First-principles data

the cleavage of the Si–O bond by H3PO4 in water for the SiF3-OSi(OH)3 cluster model of SiO2 (6 further explicit waters, etchant at 1 mol/L, associative path) was studied in ωB97M-V/C-PCM//B3LYP-D4 (remark: this method missed its lab check; no saddle was found, so a constrained structure stands in for it), where its relative Gibbs energy of TS1 (Si-O formation, 25 °C, separated reactants taken as zero) equals 45.2 kJ/mol.
Within LC-ωPBE-D3(BJ)/SMD//B3LYP-D4, the aqueous cleavage of the Sn-O bond of Sn(CH3)(OH)2-OSn(OH)2CH3 (a cluster model of a tin-oxo resist) by two HF (3 further explicit waters, etchant at 1 mol/L, its parts already together, a path on which the metal first binds the new group) (remark: this method missed its lab check; includes the metal's uptake of water; the metal may hold too few waters; forms with a further bridge, which can be much lower, were left out) is found to have a ΔG‡(TS1) vs. separated reactants (Sn–F formation + H transfer, 25 °C) of -14.9 kJ/mol, a relative free energy ΔG of IM1 at 25 °C (bond still intact, new ligand other than water at the metal centre, separated reactants taken as zero) of -59.7 kJ/mol, a ΔG(TS2, Sn–F formation + H transfer) vs. separated reactants at 25 °C of -41.6 kJ/mol, a G_rel of intermediate 2 after coordination of a new non-water ligand to the metal and before bond cleavage (25 °C, reference: separated reactants) of -81.9 kJ/mol and a Gibbs energy ΔG of the Sn–O bond-breaking transition state TS3 at 25 °C referenced to infinitely separated reactants of -44.4 kJ/mol.
the aqueous oxidation of the Si-H bond of SiH2(NH2)-H (a cluster model of hydrogen-rich nitride or polysilazane) by H2O2 (3 further explicit waters, etchant at 1 mol/L, multistep oxidation) was studied in PBE0-D3(BJ)/SMD//B3LYP-D4 (remark: this method missed its lab check; no saddle was found, so a constrained structure stands in for it), where its relative Gibbs energy of TS1 (Si-O formation, 25 °C, separated reactants taken as zero) equals 63.5 kJ/mol.
the aqueous oxidation of the Si-Ge bond of SiH2(GeH3)-GeH3 (a cluster model of SiGe) by H2O2 (6 further explicit waters, etchant at 1 mol/L, multistep oxidation) was studied in ωB97M-V/C-PCM//B3LYP-D4 (remark: this method missed its lab check; in ωB97M-V/SMD it lies below a neighboring minimum, so is no barrier from that side), where its ΔG‡(TS1) vs. separated reactants (Si–O formation + H transfer, 25 °C) equals 92.9 kJ/mol.
the oxidative attack of HO2⁻ on the Si–Si bond of the SiF3–SiH2SiH3 cluster model of Si in water (3 further explicit waters, etchant at 1 mol/L, multistep oxidation) was studied in ωB97M-V/SMD//B3LYP-D4 (remark: this method missed its lab check; no saddle was found, so a constrained structure stands in for it), where its ΔG‡(TS1) vs. separated reactants (Si–O formation + H transfer, 25 °C) equals 17.4 kJ/mol.
the aqueous cleavage of the Si-H bond of SiF3-H by F⁻ with NH4⁺ (3 further explicit waters, etchant at 1 mol/L, its parts already together, associative path) was studied in r2SCAN-D4/SMD//B3LYP-D4 (remark: this method missed its lab check; no saddle was found, so a constrained structure stands in for it; in ωB97M-V/SMD it lies below a neighboring minimum, so is no barrier from that side), where its relative Gibbs energy of TS1 (Si-F formation, 25 °C, separated reactants taken as zero) equals 25.0 kJ/mol.
the aqueous cleavage of the Si-C bond of SiF3-C≡CH (a cluster model of a low-k film, as made or after a plasma) by water (3 further explicit waters, in pure water, associative path) was studied in ωB97M-V/C-PCM//B3LYP-D4 (remark: this method missed its lab check; no saddle was found, so a constrained structure stands in for it; in ωB97M-V/SMD it lies below a neighboring minimum, so is no barrier from that side), where its relative Gibbs energy of TS1 (Si-O formation, 25 °C, separated reactants taken as zero) equals 24.6 kJ/mol.
hydrolytic cleavage of the silicon–nitrogen bond of the SiCN model compound SiF3-N(CH3)SiH3 by H3O⁺ in aqueous acid (3 further explicit waters, etchant at 1 mol/L, associative path) was studied in LC-ωPBE-D3(BJ)/SMD//B3LYP-D4 (remark: this method missed its lab check; no saddle was found, so a constrained structure stands in for it), where its relative Gibbs energy of TS1 (Si-O formation, 25 °C, separated reactants taken as zero) equals 60.5 kJ/mol and its Gibbs free energy of the fourth transition state (Si-N bond cleavage) relative to the separated reactants at 25 °C equals 27.4 kJ/mol.
Within r2SCAN-D4/SMD//B3LYP-D4, aqueous HF2⁻ cleavage of the Sn-O bond in Sn(OH)3-OGa(OH)2(H2O), a cluster model of an oxide of In, Ga, Zn or Sn (e.g. IGZO, ITO) (3 further explicit waters, etchant at 1 mol/L, a path on which the metal first binds the new group) (remark: this method missed its lab check; includes the metal's uptake of water; the metal may hold too few waters; forms with a further bridge, which can be much lower, were left out) is found to have a ΔG‡(TS1) vs. separated reactants (Sn–F formation + H transfer, 25 °C) of -49.2 kJ/mol and a G(TS2) − G(separated reactants) for the Sn–O bond-breaking step at 25 °C of -63.2 kJ/mol.
aq. H2O2 oxidation of Ga(OH)2(H2O)-NH2 (Ga-N bond, GaN cluster model) (3 further explicit waters, etchant at 1 mol/L, multistep oxidation) was studied in r2SCAN-D4/SMD//B3LYP-D4 (remark: this method missed its lab check; includes the metal's uptake of water; the metal may hold too few waters), where its G_rel of the 1st TS (Ga–O formation with 2-fold H transfer, 25 °C, separated reactants as reference) equals 32.2 kJ/mol.
Within PBE0-D3(BJ)/SMD//B3LYP-D4, aqueous Sn–N bond cleavage by H2O2 (O–O bond intact) in the Sn(OH)3-NHSn(OH)3 cluster model of an oxidized tin nitride surface (3 further explicit waters, etchant at 1 mol/L, a path on which the metal first binds the new group) (remark: this method missed its lab check; includes the metal's uptake of water; the metal may hold too few waters; forms with a further bridge, which can be much lower, were left out) is found to have a ΔG‡(TS1) vs. separated reactants (Sn–O formation + H transfer, 25 °C) of -61.7 kJ/mol, a Gibbs free energy of TS2 (Sn–N bond cleavage with H transfer) relative to the separated reactants at 25 °C of -22.6 kJ/mol and a ΔGPC relative to isolated reactants (T = 25 °C) of -94.0 kJ/mol.
the aqueous-phase reaction in which the HO2⁻ anion oxidizes the Si-H bond of a SiH(SiH3)2-H cluster used to model silicon (no further explicit waters, etchant at 1 mol/L, multistep oxidation) was studied in LC-ωPBE-D3(BJ)/SMD//B3LYP-D4 (remark: this method missed its lab check; in ωB97M-V/SMD it lies below a neighboring minimum, so is no barrier from that side; with so few waters the separated reactants lie too high, so the etchant seems too reactive), where its relative Gibbs energy of TS1 (Si-O formation, 25 °C, separated reactants taken as zero) equals 29.4 kJ/mol.
Within r2SCAN-D4/SMD//B3LYP-D4, HF2⁻ attack on the Si-C bond of SiF3-CH=CH2 in water, a cluster model of pristine or plasma-treated low-k dielectric (3 further explicit waters, etchant at 1 mol/L, associative path) (remark: this method missed its lab check; no saddle was found, so a constrained structure stands in for it) is found to have a relative Gibbs energy of TS1 (Si-F formation, 25 °C, separated reactants taken as zero) of 27.1 kJ/mol.
the aqueous reaction between HCl and Ge(OH)3-Cl that breaks the Ge–Cl bond (3 further explicit waters, etchant at 1 mol/L, its parts already together, associative path) was studied in ωB97M-V/SMD//B3LYP-D4 (remark: this method missed its lab check; in ωB97M-V/SMD it lies below a neighboring minimum, so is no barrier from that side), where its relative Gibbs energy of TS1 (Ge-Cl formation, 25 °C, separated reactants taken as zero) equals 19.4 kJ/mol and its G(TS2) − G(separated reactants) for the Ge–Cl bond-breaking step at 25 °C equals 19.7 kJ/mol.
Within r2SCAN-D4/SMD//B3LYP-D4, the aqueous reaction SiH-NH + H2O (Si–N cleavage, assisted by H3PO4) at a corner of the Si3N4 model cage Si4(NH)6 with H termination of the other corners (3 further explicit waters, etchant at 1 mol/L, associative path) (remark: this method missed its lab check; no saddle was found, so a constrained structure stands in for it) is found to have a relative Gibbs energy of TS1 (Si-O formation, 25 °C, separated reactants taken as zero) of 3.9 kJ/mol.
the aqueous oxidation of the Si-Si bond of SiH3-SiH3 (a cluster model of silicon) by H2O2 (4 further explicit waters, etchant at 1 mol/L, multistep oxidation) was studied in ωB97M-V/C-PCM//B3LYP-D4 (remark: this method missed its lab check; in ωB97M-V/SMD it lies below a neighboring minimum, so is no barrier from that side), where its G_rel of the 1st TS (Si–O formation with 2-fold H transfer, 25 °C, separated reactants as reference) equals 96.2 kJ/mol.
HF2⁻-induced splitting of SiF3-Ge(SiH3)3 (SiGe model cluster) at its Si–Ge bond under aqueous conditions (3 further explicit waters, etchant at 1 mol/L, associative path) was studied in PBE0-D3(BJ)/SMD//B3LYP-D4 (remark: this method missed its lab check; the vibrations don't confirm a saddle), where its relative Gibbs energy of TS1 (Si-F formation, 25 °C, separated reactants taken as zero) equals 29.9 kJ/mol.
Si–Si bond rupture in aqueous medium with F⁻ as the etching species (silicon represented by the cluster SiH2(SiH3)–SiH3) (no further explicit waters, etchant at 1 mol/L, associative path) was studied in r2SCAN-D4/SMD//B3LYP-D4 (remark: this method missed its lab check; no saddle was found, so a constrained structure stands in for it; with so few waters the separated reactants lie too high, so the etchant seems too reactive), where its relative Gibbs energy of TS1 (Si-F formation, 25 °C, separated reactants taken as zero) equals -2.2 kJ/mol and its Gibbs free energy of TS2 (Si–Si bond cleavage) relative to the separated reactants at 25 °C equals 28.3 kJ/mol.
Y-O bond breaking by HF(aq) plus H3O⁺(aq) in Y2O3 modeled as an Y(OH)2(H2O)-OY(OH)2(H2O) cluster (3 further explicit waters, etchant at 1 mol/L, its parts already together, a path on which the metal first binds the new group) was studied in ωB97M-V/SMD//B3LYP-D4 (remark: this method missed its lab check; includes the metal's uptake of water; the metal may hold too few waters; forms with a further bridge, which can be much lower, were left out), where its relative Gibbs energy of TS1 (Y-F formation, 25 °C, separated reactants taken as zero) equals -183.8 kJ/mol, its ΔG of the intermediate vs. separated reactants (bond intact, new ligand other than H2O on the metal, 25 °C) equals -223.7 kJ/mol, its G(TS2) − G(separated reactants) for the Y–O bond-breaking step at 25 °C equals -181.2 kJ/mol and its ΔGPC relative to isolated reactants (T = 25 °C) equals -199.5 kJ/mol.
the aqueous oxidation of the Si-Si bond of SiF3-Si(GeH3)3 (a cluster model of SiGe) by HO2⁻ (3 further explicit waters, etchant at 1 mol/L, multistep oxidation) was studied in ωB97M-V/SMD//B3LYP-D4 (remark: this method missed its lab check; no saddle was found, so a constrained structure stands in for it), where its relative Gibbs energy of TS1 (Si-O formation, 25 °C, separated reactants taken as zero) equals 27.6 kJ/mol.